- Pt4GeSi3 [No. 31], biaxial ε∥ = +3.6%, (010) plane: GGA-PBEsol density of states within about 0.4 eV of the Fermi energy 0.264 states/eV per atom, ΔE vs. the undeformed cell 29.15 meV/atom, ⟨σ∥⟩ (tension positive) 7.939 GPa
- RuFe2Pd [No. 123], at a pressure of 8 GPa: r²SCAN (remark: doubtful) density of states within about 0.4 eV of the Fermi energy 0.709 states/eV per atom, max. atomic spin moment ms 3.359 Bohr magnetons
- FeCoB2 [No. 9]: r²SCAN density of states within about 0.4 eV of the Fermi energy 0.518 states/eV per atom, spin polarization P close to the Fermi level -43.66 %, max. atomic spin moment ms 1.684 Bohr magnetons
- HfNbN2 [No. 74]: WC density of states within about 0.4 eV of the Fermi energy 0.370 states/eV per atom
- WS3 [P6/mmm]: LAK density of states within about 0.4 eV of the Fermi energy 0.473 states/eV per atom
- Zn3PAs [No. 67], at a pressure of 16 GPa: LDA density of states within about 0.4 eV of the Fermi energy 0.171 states/eV per atom
- Hf4ZrW3C8 [No. 8], +2.4% biaxial strain in (001), no Poisson relaxation: r²SCAN density of states within about 0.4 eV of the Fermi energy 0.256 states/eV per atom
- ScB2As3 [No. 36], at a pressure of 16 GPa: GGA-PBE density of states within about 0.4 eV of the Fermi energy 0.283 states/eV per atom
- In3Ga2AsN6 [No. 156]: LAK density of states within about 0.4 eV of the Fermi energy 0.060 states/eV per atom
- W2Mo2Ge3Si5 [No. 6], [010] axis strained uniaxially by +2%: LDA (remark: doubtful: the average over energy may be far from the value at the Fermi level itself, and can even change the other way) density of states within about 0.4 eV of the Fermi energy 0.171 states/eV per atom
- Cd4Pd3AuPb4 [No. 21]: GGA-PBE density of states within about 0.4 eV of the Fermi energy 0.425 states/eV per atom
- AgCuAl3 [P3m1]: revPBE density of states within about 0.4 eV of the Fermi energy 0.279 states/eV per atom
- TaW3Se8 [No. 25], biaxial ε∥ = +3%, (010) plane: LDA (remark: doubtful) density of states within about 0.4 eV of the Fermi energy 0.253 states/eV per atom
- VHfTaC3 [No. 164], [0001] axis strained uniaxially by -0.8%: GGA-PBE density of states within about 0.4 eV of the Fermi energy 0.338 states/eV per atom, ΔE vs. the undeformed cell 1.033 meV/atom, stress along the uniaxial loading direction (positive for tension) -3.553 GPa
- HfV2TiSi8 [No. 8]: r²SCAN density of states within about 0.4 eV of the Fermi energy 0.414 states/eV per atom
- RuCo2NiSi8 [No. 12]: GGA-PBEsol density of states within about 0.4 eV of the Fermi energy 0.359 states/eV per atom